Crystal, System, Functional, Remark, Shortest Al–N bond [Å], Maximum Al–N bond length [Å], Substrate–adsorbate bond distance d(Al–N) [Å]
bare AlN(10-10), "surface Al atom (bonded to 3 N, and to N of the adsorbate; level with the adsorbate-free surface's top heavy atom; one of 2 alike) beside the adsorbed product of the step N2H4 → NHNH2* + H* (N2H4 dissociates at a bond to H), coverage 1.08 per nm²", r2SCAN+rVV10, the product may have lower forms, 1.80, 1.90, 2.02